| crystal | case | method | remark | result |
|---|---|---|---|---|
| amorphous 1:3:2 indium-gallium-zinc oxide | O atom (bonded to 2 Ga and 2 Zn; 2.48 Å from the defect) (the lower in coupling of 2 such) at an O vacancy holding two H (charge 0; as two H on metals; the missing O was bonded to 1 Ga and 3 Zn; nearest metals Ga at 1.8 Å, Zn at 2.0 Å, Zn at 2.2 Å, Zn at 2.2 Å and Ga at 3.0 Å) | r2SCAN | such values missed their lab check; a learned potential made the glass | nuclear quadrupole coupling constant C_Q of ¹⁷O -3.73 MHz; EFG asymmetry parameter η 0.56 |
| amorphous 4:2:3 indium-gallium-zinc oxide | O atom (bonded to 2 In and 1 Ga; 3.28 Å from the defect) at interstitial H (charge -1; as a hydroxyl; nearest metals Ga at 2.3 Å, Zn at 2.5 Å, Zn at 2.5 Å, Zn at 2.5 Å and Ga at 2.6 Å) | HSE06 on r2SCAN geometries | such values missed their lab check; a learned potential made the glass; it may ionize in a larger cell; metals trap two of the electrons, and in HSE06 such forms are almost never as stable as charge +1 | nuclear quadrupole coupling constant C_Q of ¹⁷O 3.98 MHz |
| amorphous oxide of In and Ga in the atomic ratio 1:1 | O atom (bonded to 2 In and 2 Ga; 3.35 Å from the defect) at interstitial H (charge -1; as a hydroxyl; nearest metals Ga at 2.3 Å, In at 2.5 Å, In at 2.7 Å, In at 2.7 Å and In at 2.9 Å) | r2SCAN | such values missed their lab check; a learned potential made the glass; metals trap two of the electrons, and in HSE06 such forms are almost never as stable as charge +1 | nuclear quadrupole coupling constant C_Q of ¹⁷O -2.39 MHz; EFG asymmetry parameter η 0.20 |
| amorphous 1:4:1 indium-gallium-zinc oxide | O atom (bonded to 1 In, 1 Ga and 1 Zn; 2.39 Å from the defect) at an O vacancy (charge +2; the missing O was bonded to 2 In and 1 Ga; nearest metals Ga at 2.2 Å, In at 2.5 Å, In at 2.6 Å, Ga at 3.1 Å and In at 3.4 Å) | r2SCAN | such values missed their lab check; a learned potential made the glass | nuclear quadrupole coupling constant C_Q of ¹⁷O 5.23 MHz; EFG asymmetry parameter η 0.32 |
| amorphous 2:1:1 indium-gallium-zinc oxide | O atom (bonded to 4 In; 3.47 Å from the defect) at an O vacancy holding one H (charge -1; as H on metal; the missing O was bonded to 3 In and 1 Ga; nearest metals In at 1.8 Å, In at 2.4 Å, Ga at 2.6 Å, In at 3.5 Å and In at 3.6 Å) | r2SCAN | such values missed their lab check; a learned potential made the glass; it may ionize in a larger cell; metals trap two of the electrons, and in HSE06 such forms are almost never as stable as charge +1; includes a lasting rearrangement of the glass | nuclear quadrupole coupling constant C_Q of ¹⁷O 4.08 MHz; EFG asymmetry parameter η 0.24 |
| amorphous InGaZnO4 (cooled at 270 K/ps) | O atom (bonded to 2 In, 1 Ga and 1 Zn; 3.29 Å from the defect) at interstitial H (charge -1; as a hydroxyl; nearest metals Zn at 2.5 Å, In at 2.7 Å, Ga at 2.9 Å, In at 3.0 Å and In at 3.0 Å) | r2SCAN | such values missed their lab check; a learned potential made the glass; it may ionize in a larger cell; metals trap two of the electrons, and in HSE06 such forms are almost never as stable as charge +1 | nuclear quadrupole coupling constant C_Q of ¹⁷O -2.55 MHz; EFG asymmetry parameter η 0.32 |
| amorphous 2:2:1 indium-gallium-zinc oxide | O atom (bonded to 1 In, 1 Ga and 1 Zn at 1.83 to 2.09 Å), defect-free, quenched sample 3 | r2SCAN with semicore states | such values missed their lab check; a learned potential made the glass | nuclear quadrupole coupling constant C_Q of ¹⁷O 5.73 MHz |
| amorphous 1:1:2 indium-gallium-zinc oxide | O atom (neighbours Ga at 1.91 Å (which has 5 O), Zn at 2.08 Å (4 O), Zn at 2.09 Å (4 O), In at 2.21 Å (6 O); 2.25 Å from the defect) at an O vacancy (charge +2; the missing O was bonded to 1 In, 1 Ga and 2 Zn; nearest metals Zn at 1.7 Å, In at 2.3 Å, Ga at 2.5 Å, Zn at 3.1 Å and Zn at 3.3 Å) | HSE06 on r2SCAN geometries | such values missed their lab check; a learned potential made the glass; includes a lasting rearrangement of the glass | nuclear quadrupole coupling constant C_Q of ¹⁷O -1.83 MHz; EFG asymmetry parameter η 0.42 |
| amorphous oxide of In and Zn in the atomic ratio 1:2 | O atom (bonded to 1 In and 3 Zn; 3.05 Å from the defect) at interstitial H (charge +1; as a hydroxyl; nearest metals Zn at 2.5 Å, Zn at 2.5 Å, In at 2.7 Å, In at 2.9 Å and Zn at 3.1 Å) | r2SCAN | such values missed their lab check; a learned potential made the glass; includes a lasting rearrangement of the glass | nuclear quadrupole coupling constant C_Q of ¹⁷O -2.55 MHz; EFG asymmetry parameter η 0.59 |
| amorphous oxide of Ga and Zn in the atomic ratio 1:5 | O atom (bonded to 4 Zn; to 3 Zn without the defect; 2.79 Å from the defect) at an O vacancy holding two H (charge 0; as two H on metals; the missing O was bonded to 2 Ga and 1 Zn; nearest metals Ga at 1.7 Å, Zn at 1.9 Å, Ga at 2.9 Å, Zn at 3.4 Å and Zn at 3.6 Å) | HSE06 on r2SCAN geometries | such values missed their lab check; a learned potential made the glass; includes a lasting rearrangement of the glass | nuclear quadrupole coupling constant C_Q of ¹⁷O 2.88 MHz |
| amorphous In-Ga-Zn oxide (In:Ga:Zn = 2:3:1) | O atom (bonded to 1 In and 2 Ga; 2.82 Å from the defect) at interstitial H (charge +1; as a hydroxyl; nearest metals In at 2.7 Å, In at 2.8 Å, In at 2.9 Å, In at 2.9 Å and In at 3.0 Å) | HSE06 on r2SCAN geometries | such values missed their lab check; a learned potential made the glass | nuclear quadrupole coupling constant C_Q of ¹⁷O 5.55 MHz |
| amorphous 2:1:3 indium-gallium-zinc oxide | O atom (bonded to 3 In and 1 Zn at 2.00 to 2.19 Å), defect-free, quenched sample 1 | r2SCAN | such values missed their lab check; a learned potential made the glass | nuclear quadrupole coupling constant C_Q of ¹⁷O 1.90 MHz; EFG asymmetry parameter η 0.18 |
| amorphous 2:1:2 indium-gallium-zinc oxide | O atom (bonded to 1 In, 1 Ga and 1 Zn; to 2 In, 1 Ga and 1 Zn without the defect; 2.57 Å from the defect) at an O vacancy holding one H (charge -1; as H on metal; the missing O was bonded to 1 In, 1 Ga and 1 Zn; nearest metals Ga at 1.8 Å, Zn at 2.0 Å, In at 2.5 Å, Zn at 3.0 Å and Zn at 3.3 Å) | LAK on r2SCAN geometries | such values missed their lab check; a learned potential made the glass; it may ionize in a larger cell; metals trap two of the electrons, and in HSE06 such forms are almost never as stable as charge +1; includes a lasting rearrangement of the glass | nuclear quadrupole coupling constant C_Q of ¹⁷O 4.58 MHz |
| amorphous oxide of In and Ga in the atomic ratio 1:2 | O atom (neighbours Ga at 1.96 Å (which has 5 O), In at 2.11 Å (6 O), In at 2.11 Å (6 O); 3.52 Å from the defect) at an O vacancy holding one H (charge -1; as H on metal; the missing O was bonded to 2 In and 1 Ga; nearest metals Ga at 1.5 Å, In at 2.0 Å, In at 2.4 Å, Ga at 3.0 Å and Ga at 3.4 Å) | LAK on r2SCAN geometries | such values missed their lab check; a learned potential made the glass; metals trap two of the electrons, and in HSE06 such forms are almost never as stable as charge +1 | nuclear quadrupole coupling constant C_Q of ¹⁷O 4.29 MHz; EFG asymmetry parameter η 0.41 |
| amorphous 1:1:4 indium-gallium-zinc oxide | O atom (bonded to 4 Zn; to 3 Zn without the defect; 3.60 Å from the defect) at an O vacancy holding two H (charge 0; as two H on metals; the missing O was bonded to 4 Zn; nearest metals Zn at 1.9 Å, Zn at 2.0 Å, Zn at 2.1 Å, Zn at 2.1 Å and Zn at 3.7 Å) | LAK on r2SCAN geometries | such values missed their lab check; a learned potential made the glass; includes a lasting rearrangement of the glass; the sign means little, as η is near 1 | nuclear quadrupole coupling constant C_Q of ¹⁷O -1.68 MHz |
| amorphous In-Ga-Zn oxide (In:Ga:Zn = 5:1:6) | O atom (bonded to 1 Ga and 3 Zn at 1.82 to 2.10 Å), defect-free, quenched sample 4 | r2SCAN with semicore states | such values missed their lab check; a learned potential made the glass | nuclear quadrupole coupling constant C_Q of ¹⁷O 4.06 MHz |
| amorphous oxide of Ga and Zn in the atomic ratio 1:1 | O atom (bonded to 1 Ga and 2 Zn; 1.52 Å from the defect) at interstitial H (charge +1; as a hydroxyl; nearest metals Ga at 2.4 Å, Ga at 2.5 Å, Ga at 2.5 Å, Zn at 2.6 Å and Zn at 2.7 Å) | r2SCAN | such values missed their lab check; a learned potential made the glass | nuclear quadrupole coupling constant C_Q of ¹⁷O 3.56 MHz; EFG asymmetry parameter η 0.28 |
| amorphous 1:3:6 indium-gallium-zinc oxide | O atom (bonded to 1 In and 3 Zn at 1.93 to 2.19 Å), defect-free, quenched sample 4 | r2SCAN | such values missed their lab check; a learned potential made the glass | nuclear quadrupole coupling constant C_Q of ¹⁷O -1.81 MHz; EFG asymmetry parameter η 0.79 |
| amorphous oxide of In and Ga in the atomic ratio 3:1 | O atom (bonded to 2 In and 1 Ga; 3.08 Å from the defect) at an O vacancy holding two H (charge +2; as one H on metal and a hydroxyl; the missing O was bonded to 1 In and 2 Ga; nearest metals In at 1.8 Å, Ga at 1.8 Å, Ga at 2.7 Å, Ga at 2.9 Å and Ga at 3.5 Å) | HSE06 on r2SCAN geometries | such values missed their lab check; a learned potential made the glass | nuclear quadrupole coupling constant C_Q of ¹⁷O -2.97 MHz |
| amorphous oxide of In and Zn in the atomic ratio 1:5 | O atom (bonded to 2 In and 2 Zn at 2.01 to 2.27 Å), defect-free, quenched sample 1 | r2SCAN | such values missed their lab check; a learned potential made the glass | nuclear quadrupole coupling constant C_Q of ¹⁷O -2.80 MHz; EFG asymmetry parameter η 0.50 |
| amorphous In-Zn oxide (In:Zn = 2:1) | O atom (bonded to 4 In; 2.46 Å from the defect) at an O vacancy holding two H (charge +2; as one H on metal and a hydroxyl; the missing O was bonded to 4 In; nearest metals In at 2.1 Å, In at 2.2 Å, In at 2.7 Å, In at 3.1 Å and In at 3.5 Å) | r2SCAN | such values missed their lab check; a learned potential made the glass | nuclear quadrupole coupling constant C_Q of ¹⁷O -1.95 MHz; EFG asymmetry parameter η 0.80 |
| amorphous 1:2:1 indium-gallium-zinc oxide | O atom (bonded to 3 Ga; 2.88 Å from the defect) at an O vacancy (charge 0; the missing O was bonded to 2 Ga and 1 Zn; nearest metals Zn at 1.6 Å, Ga at 1.6 Å, Ga at 1.6 Å, Ga at 3.1 Å and Ga at 3.3 Å) | r2SCAN | such values missed their lab check; a learned potential made the glass | nuclear quadrupole coupling constant C_Q of ¹⁷O 5.92 MHz; EFG asymmetry parameter η 0.10 |
| amorphous oxide of Ga and Zn in the atomic ratio 1:2 | O atom (bonded to 4 Zn; 3.12 Å from the defect) at an O vacancy (charge +2; the missing O was bonded to 1 Ga and 3 Zn; nearest metals Ga at 2.1 Å, Zn at 2.2 Å, Zn at 2.4 Å, Zn at 3.1 Å and Zn at 3.1 Å) | HSE06 on r2SCAN geometries | such values missed their lab check; a learned potential made the glass | nuclear quadrupole coupling constant C_Q of ¹⁷O 3.36 MHz |